According to r²SCAN, the (111) facet of cubic Laves phase Ni$_{2}$La (outermost layer La, subsurface 3 Ni) has a workfunction of 2.3 eV.

According to r²SCAN, the (011) facet of Al$_{2}$GaY$_{6}$ (Immm, orthorhombic) (outermost layer Ga, subsurface YAl) has a workfunction of 3.8 eV.

At the r²SCAN level, the (100) facet of PtTmSi (Pnma, orthorhombic) (outermost layer a half-occupied layer of Tm, subsurface Si, Pt, Pt, Si and 2 Tm) shows a workfunction of 2.6 eV.

According to r²SCAN, the (100) surface of LaY4In5 (P4/mmm) (ending in 5 In over LaY4) has a workfunction of 4.0 eV.

At the r²SCAN level, the (100) surface of YPtSi (Pnma) (ending in half a plane of Y over Si, Pt, Pt, Si and 2 Y) shows a workfunction of 2.4 eV.

According to r²SCAN, the (10$\bar{1}$0) facet of MnHfSb$_{2}$ (P$\bar{3}$m1, trigonal) (outermost layer Sb, subsurface HfMn) has a workfunction of 4.8 eV.

At the r²SCAN level, the (100) surface of YbPdGa (Pnma) (ending in Yb over Yb) shows a workfunction of 2.6 eV.

According to r²SCAN, the (0001) facet of Sc$_{2}$SeS (R3m, rhombohedral) (outermost layer a half-occupied layer of Se, subsurface Sc) has a workfunction of 4.6 eV.

According to r²SCAN, the (100) facet of β-GdH$_{2}$ (outermost layer Gd, subsurface 2 H) has a workfunction of 3.8 eV.

According to r²SCAN, the (100) facet of Al$_{4}$In$_{3}$Sr$_{11}$ (Fm$\bar{3}$m, cubic) (outermost layer Sr$_{6}$In$_{4}$, subsurface 4 Sr) has a workfunction of 2.9 eV.

According to r²SCAN, the (10-11) surface of SrSn3 (R-3m) (ending in Sr over Sn) has a workfunction of 3.2 eV.

At the r²SCAN level, the (0 0 1) facet of tetragonal URhGa5 (#123) (terminated by 2 Ga, with Rh beneath) shows a workfunction of 4.0 eV.

According to r²SCAN, the (0001) facet of Sn$_{3}$AgZr$_{5}$ (P6$_{3}$/mcm, hexagonal) (outermost layer Zr$_{2}$Ag, subsurface Zr$_{3}$Sn$_{3}$) has a workfunction of 3.1 eV.

According to r²SCAN, the (001) facet of PdSrSi$_{3}$ (I4mm, tetragonal) (outermost layer a half-occupied layer of Sr, subsurface Pd) has a workfunction of 1.9 eV.

According to r²SCAN, the (100) facet of IrAlO$_{4}$ (Cmmm, orthorhombic) (outermost layer O, subsurface AlIrO$_{2}$) has a workfunction of 7.1 eV.

According to r²SCAN, the (0001) facet of AlB2-type ZrB$_{2}$ (outermost layer Zr, subsurface 2 B) has a workfunction of 4.6 eV. Measurements on it find a work function of 4.58 eV (single crystal, (0001) face).

At the r²SCAN level, the (210) facet of RhZrP (Pnma, orthorhombic) (outermost layer P, subsurface Zr) shows a workfunction of 4.0 eV.

At the r²SCAN level, the (001) facet of PtNi$_{3}$Si$_{4}$ (Pm, monoclinic) (outermost layer Si, subsurface Ni, Ni, Si and Si) shows a workfunction of 4.5 eV.

At the r²SCAN level, the (0001) surface of NiCr3(SO4)6 (R3) (ending in Ni over 3 O) shows a workfunction of 8.6 eV.

At the r²SCAN level, the (210) facet of ullmannite-type PdSbS (P2$_{1}$3, cubic) (outermost layer S (out of Sb$_{2}$S$_{2}$), subsurface a half-occupied layer of Pd, Sb$_{2}$S (out of Sb$_{2}$S$_{2}$) and Pd) shows a workfunction of 5.2 eV.

According to r²SCAN, the (01$\bar{1}$2) facet of Sc$_{8}$CN$_{3}$ (R$\bar{3}$m, rhombohedral) (outermost layer Sc$_{4}$N$_{2}$, subsurface Sc$_{4}$CN) has a workfunction of 2.7 eV.

According to r²SCAN, the (001) facet of Rh$_{2}$BaSi$_{2}$ (P2$_{1}$/c, monoclinic) (outermost layer Si, subsurface Rh and Si) has a workfunction of 4.1 eV.

At the r²SCAN level, the (101) surface of NdCu4Al8 (I4/mmm) (ending in half a plane of Al over NdCu2Al2) shows a workfunction of 4.0 eV.

According to r²SCAN, the (101) facet of IrBa$_{2}$O$_{4}$ (I4/mmm, tetragonal) (outermost layer a half-occupied layer of Ba, subsurface O) has a workfunction of 1.6 eV.

According to r²SCAN, the (0001) facet of In$_{3}$CuPd$_{2}$La$_{3}$ (P$\bar{6}$2m, hexagonal) (outermost layer La$_{3}$Cu, subsurface Pd$_{2}$In$_{3}$) has a workfunction of 2.7 eV.

At the r²SCAN level, the (001) facet of MnSi$_{2}$ (P4/mmm, tetragonal) (outermost layer Si, subsurface Mn) shows a workfunction of 5.0 eV.

At the r²SCAN level, the (100) surface of TmIr2 (Fd-3m) (ending in half a plane of Ir over Tm) shows a workfunction of 4.1 eV.

At the r²SCAN level, the (110) facet of RhNi$_{4}$La (Cmmm, orthorhombic) (outermost layer a half-occupied layer of LaNi, subsurface Ni) shows a workfunction of 2.8 eV.

At the r²SCAN level, the (111) facet of Ti$_{2}$C (Fd$\bar{3}$m, cubic) (outermost layer C, subsurface 4 Ti) shows a workfunction of 5.0 eV.

According to r²SCAN, the (110) facet of Pd$_{3}$Se (Cmcm, orthorhombic) (outermost layer Pd, subsurface Se) has a workfunction of 4.9 eV.

According to r²SCAN, the (001) facet of In$_{2}$AuZr$_{3}$ (P4/mmm, tetragonal) (outermost layer Zr, subsurface Au) has a workfunction of 4.1 eV.

At the r²SCAN level, the (100) surface of NbRh3 (Pm-3m) (ending in 2 Rh over NbRh) shows a workfunction of 4.5 eV.